DFT results

hydroxylated α-Al2O3(0001) surface with 15.3 bridging OH groups per nm², surface O atom (bonded to 2 Al, and to Ni of the adsorbate; accepting an H bond from O; 0.1 Å below the adsorbate-free surface's top heavy atom) beside the adsorbed product of the step O-H* + NiCp2 → O-Ni(C5H5)* + CpH, areal coverage of 0.73 per square nanometer by r2SCAN+rVV10 (remark: the product may have lower forms) -> shortest bond length O-Al 1.76 Å, longest bond length O-Al 1.84 Å, bond length O-Ni (to the adsorbate) 1.94 Å, hydrogen-bond length from H to its acceptor (accepted from O) 1.99 Å
pristine aluminum (111) substrate, C atom (in C5H5Co; bonded to H, 2 C and Co; one of 5 alike) of the adsorbed product of the step CoCp2 → Co(C5H5)* + C5H5*, areal coverage of 0.91 per square nanometer by r2SCAN on r2SCAN+rVV10 geometries (remark: the product may have lower forms) -> Bader charge of C (ground state) -0.14 e, Bader charge of C (with the core hole, counting its charge) -1.25 e, adsorbate's gain of Bader electrons with the core hole (which overstates the charge transfer) 0.72, range of the initial-state C 1s shifts over the like atoms (highest less lowest) 0.08 eV
Ti2AlN (P63/mmc), F trapped at a vacancy of Ti by RPBE on rescaled r2SCAN geometries (remark: not checked against measurements) -> log10 of the vacancies per host atom needed to trap half of the F (100 °C) -13.2, log10 of the vacancies per host atom needed to trap half of the F (400 °C) -7.6, log10 of the vacancies per host atom needed to trap half of the F (800 °C) -5.0
monoclinic HfO2, Al(Hf)-v(O) associate, O site in a shell of 3 Hf, mean radius 2.08 Å, charge states 0 and -1 with net moments of 1 μB and 0 μB respectively, the -1 state being metastable by hybrid DFT (HSE06) (remark: such energies were too low in their lab check) -> vertical photoionization energy (electron release from charge -1) 1.97 eV
Si0.5Ge0.5(100)-(2×1):H surface (initially one H per dimer atom) with HF added at a coverage of 3.3 nm⁻², recoil ejection of F from the surface, PKA: outermost F with 1 F–Si bond to the surface, E_PKA = 8.195 eV, direction: outward normal, cell: 1.22 nm², temperature: 0 K, one trajectory by r2SCAN molecular dynamics -> force pulling the F back (at 76.06 fs) 0.35 eV/Å
trigonal Ta2N (tantalum nitride) (P-3m1, trigonal), freestanding [10-10]-oriented nanowire, 0.82 nm in diameter,, periodic Ta14N7 cell of 21 atoms, current parallel to the wire at 300 K, weighted by atomic-sphere projections by DFT (r2SCAN) (remark: magnetic here, unlike the bulk, perhaps spuriously; another spin state competes) -> share of the ballistic conductance (on the undercoordinated atoms) 63.0 %
Si2N2O (amorphous, surface groups per nm²: 1.7 NH2, 3.4 OH, 3.4 NH), etch step (*O)2Si(OH)2 + H2O(g) + H2O(g) → (*O)Si(OH)3 + *OH + H2O(g) (H2O breaking the Si-O back bond, with a second H2O as the proton's relay; once the site has reacted with 1 H2O), reacting Si initially has O nearest neighbors at 1.61, 1.62, 1.64 and 1.65 Å and loses its bond to the one at 1.65 Å, 1.18 nm² cell by r2SCAN+rVV10 (remark: one patch of a glass that a learned potential made; one site of one small amorphous model; the reference surface relaxed to a lower form; the surface is metastable, as it has a lower form) -> zero-point correction to the activation barrier (from the adsorbed state) -0.02 eV, zero-point correction to the transition-state energy (relative to the separated reactants) 0.19 eV, zero-point correction to the co-adsorption energy of both molecules before reaction 0.21 eV
a-In–Ga–Zn–O with cation ratio In:Ga:Zn = 4:1:1, O atom (neighbours In at 2.02 Å (which has 5 O), In at 2.03 Å (6 O), Zn at 2.09 Å (5 O); 3.99 Å from the defect) at an O vacancy (charge +2; the missing O was bonded to 4 In; nearest metals In at 2.0 Å, In at 2.6 Å, In at 2.6 Å, In at 2.7 Å and In at 3.6 Å) by r2SCAN with half a core hole (remark: such values missed their lab check; a learned potential made the glass; includes a lasting rearrangement of the glass) -> shift of the onset of the O K-edge absorption (relative to the same atom without the defect) -0.29 eV, shift of the centroid of the O K-edge absorption (relative to the same atom without the defect) -0.13 eV